Formula, Space group, Case, Theory, Remark, Result
Sc4Al2O9, P21/c, -, PBEsol, -, formation enthalpy -3.36 eV/atom
In34WN36, P3, -, HSE06, -, calculated bandgap energy 0.73 eV
HfFe6Sn6, P6/mmm, -, r2SCAN, -, formation enthalpy 0.00 eV/atom
Y3Ni2RhSb3, P3m1, -, r2SCAN, -, magnetic moment per atom 0.00 μB per atom
Ta3B4As (0001) surface, P-6m2, -, r2SCAN, -, "E_ad (intact H2O, r2SCAN) -0.80 eV"
PdIn, C2/m, interstitial H, r2SCAN, -, E_b of one added H atom -0.42 eV; relaxation volume of one H interstitial 4.3 Å^3; change in total magnetization of the cell upon insertion of one H atom 0.00 μ_B
raspite-type lead(II) tungstate, -, -, r2SCAN, -, magnetic moment per atom 0.00 μB per atom
K4TlVMo2O12, P-1, -, r2SCAN, -, magnetic moment per atom 0.00 μB per atom
4H-strontium manganese trioxide, -, -, r2SCAN, -, density 5.46 g/cc; E_hull (compound itself excluded from the hull) -33 meV/atom; cohesive energy (E_coh) 5.33 eV/atom
Ba2Cd3O5 (105) surface, Immm, -, r2SCAN, -, surface energy 0.68 J m-2
Mg4As2O, Pnma, -, HSE06, -, calculated min. direct gap 1.17 eV; calculated band gap with SOC 1.16 eV
YPtAs, P-6m2, (10-11) surface, r2SCAN, -, surface energy 1.04 J m-2
CuAlSi2As4, I-4, -, r2SCAN, -, formation enthalpy -0.24 eV/atom
LiY9W4O24 (01-1) surface, P-1, -, r2SCAN, may be polar, surface energy 1.01 J m-2
TlNdSe2, R-3m, -, r2SCANh, 4f moments left out, magnetic moment per atom 0.00 μB per atom
MgPt3Sn5, Imm2, -, PBEsol, -, density 10.23 g/cc; E_hull (compound itself excluded from the hull) -25 meV/atom; total DOS at the Fermi energy 0.32 per eV per atom
LiYMgB2N4, P2/m, -, DD-r2SCANH with spin-orbit coupling, -, calculated bandgap energy 4.94 eV
lithium titanyl arsenate, P21/c, -, HSE06, -, calculated min. direct gap 4.83 eV
SnGeO4, Cmmm, -, B3LYP, -, calculated min. direct gap 2.93 eV; calculated band gap with SOC 2.93 eV; density 6.48 g/cc; E_hull (compound itself excluded from the hull) 88 meV/atom
NiAuZn, P4mm, -, r2SCAN+rVV10, -, formation enthalpy -0.14 eV/atom
CuHgBeAlTe4, I-4, -, HSE06 with spin-orbit coupling, -, difference between the direct and fundamental band gaps (HSE06+SOC) 0.00 eV; decrease in the HSE06 bandgap on including SOC 0.25 eV
LiNi2Si2, I4/mmm, "(101) surface, no spin", PBEsol, -, workfunction 4.01 eV
La8PdGe5, I-4, -, r2SCAN, -, density 6.40 g/cc; E_hull (compound itself excluded from the hull) 31 meV/atom; cohesive energy (E_coh) 4.83 eV/atom; total DOS at the Fermi energy 0.34 per eV per atom
Ba2AuAs, Fm-3m, -, r2SCAN, -, density 7.14 g/cc; cohesive energy (E_coh) 3.73 eV/atom